We ran ωB97X-D3(BJ) on the post-reaction complex for the gas-phase ligand metathesis Al(C2H5)2Cl + Zn(C2H5)2 → Al(C2H5)3 + Zn(C2H5)Cl (singlet) and found that its r(Zn–Cl) for the bond made in the reaction is 2.47 Å and its Mayer bond order of the Zn–Cl bond formed in the reaction is 0.43.

We ran ωB97X-D3(BJ) on an intermediate of the gas-phase ligand exchange Ni(C2H5)Cl + Zn(C2H5)2 → Ni(C2H5)2 + Zn(C2H5)Cl (singlet, with both the old and the new bonds) and found that its r(Zn–Cl) for the bond made in the reaction is 2.34 Å and its Mayer bond order of the Zn–Cl bond formed in the reaction is 0.57.